First-principles data

| crystal | symmetry | system | functional | remark | result | experiment |
|---|---|---|---|---|---|---|
| Mo₃Cu | Immm | - | MACE-MPA-0 (machine-learned potential) | without LO-TO splitting | maximum zone-center phonon frequency (no LO-TO splitting) 192 cm^-1 | - |
| NaAuSrSe2 | P2/c | - | revTPSS | doubtful: it includes the strain energy of another functional's geometry | E_form -1.18 eV per atom | - |
| NiPtAg₂O₄ | P2/m | - | rSCAN | - | calculated band gap E_g 0.50 eV | - |
| cubic TaC | - | biaxially strained by -1.5% in the (110) plane, cell otherwise fixed | DFT-HSE06 | - | density of states within about 0.2 eV of the Fermi energy 0.250 states/eV per atom; mean Fermi velocity ⟨v_F⟩ 11.86 10⁵ m/s; strain energy per atom 13.46 meV atom⁻¹; mean in-plane stress (negative in compression) -13.70 GPa | - |
| MgTl₂ZnF₆ | Fm3̄m | - | DFT-r2SCAN | - | mean atomic volume 13.8 Å³ per atom | - |
| PtCo₂ | Cmcm | - | WC | - | calculated band gap E_g 0.00 eV | - |
| Ba₂AuIn₃ | Cm | - | DFT-r2SCAN | - | mean Au-site bond distance (CN = 4) 3.009 Å | - |
| InSb2 | P-3m1 | - | DFT-r2SCAN | - | E_form 0.01 eV per atom | - |
| ordered Cd₀.₂₅Mg₀.₇₅Te | Pmm2 | - | PET-OMat-S (machine-learned potential) | - | E_form -0.78 eV per atom | - |
| Ti2GeO | R-3m | - | DFT-r2SCAN | - | E_form -1.45 eV per atom | - |
| BaMgGa | P4/nmm | - | WC | - | density of states within about 0.2 eV of the Fermi energy 0.766 states/eV per atom | - |
| GeSi2 | I-4m2 | -2.4% uniaxial strain along [001] | PBEsol on HSE06 bands with spin–orbit coupling | - | isotropically averaged hole mobility (T = 300 K) 8190 cm²/(V s); longitudinal hole mobility μ_h (along the stress, T = 300 K) 8903 cm²/(V s); μ_p (⊥ stress, avg., 300 K) 7833 cm²/(V s) | - |
| LuAgO | P4/nmm | - | SevenNet-l3i5 (machine-learned potential) | - | lowest q = 0 optical phonon frequency ν_opt (minus sign if imaginary) 41.34 cm^-1 | - |
| Lu2Si2O7 | C2/m | - | DFT-PBEsol | - | mean high-frequency relative permittivity 3.327; n_avg (long-wavelength limit, mean over directions) 1.824 | Lu2Si2O7 (C2/m): refractive index 1.74 (Ce-doped) |
| V₂Ni | Fmmm | (010)-plane biaxial strain: -1% | DFT (LDA) | - | mean atomic volume 11.4 Å³ per atom | - |
| ZrV₂Ru₃ | P4/mmm | - | DFT-PBEsol | - | bulk elastic modulus 231 GPa | - |